Computed values

alpha-quartz SiO2(10-10) carrying 7.6 vicinal silanols per square nanometre, band of the O-H stretch of hydrogen-bonded OH bonded to Si (the higher in wavenumber of 2 such; one mode per cell) at the reacting site after the step O-H* + HfCl4 → O-HfCl3* + HCl, computational cell 1.3 nm² in area by r²SCAN+rVV10 (remark: the product may have lower forms) => mean internuclear distance r of the bonds taking part in the stretch 0.973 Å, Cartesian harmonic force constant k coupling the two atoms along their bond 43.6 eV/Å², H-bond contact distance between H and O 1.79 Å